DFT results

Formula	Method	Result
single Pt dopant replacing a host atom 4.6 Å under the Ru(10-10) surface	rev-vdW-DF2	Pt z-coordinate relative to the top atoms of the clean slab (positive towards vacuum) -4.59 angstrom; off-centre displacement of the platinum atom 0.00 angstrom; Pt–Ru nearest-neighbour distance 2.67 angstrom; Bader net atomic charge Q(Pt) -0.49 e; maximum atomic displacement d_max in the host 0.03 angstrom
CoSi(100) slab with one Pt atom substituted at the Co site 0.9 Å below its Co/Si-terminated surface	rev-vdW-DF2	Pt z-coordinate relative to the top atoms of the clean slab (positive towards vacuum) -0.70 angstrom; off-centre displacement of the platinum atom 0.17 angstrom; Pt–Si nearest-neighbour distance 2.44 angstrom; Pt–Co nearest-neighbour distance 2.72 angstrom; Bader net atomic charge Q(Pt) -1.28 e; maximum atomic displacement d_max in the host 0.22 angstrom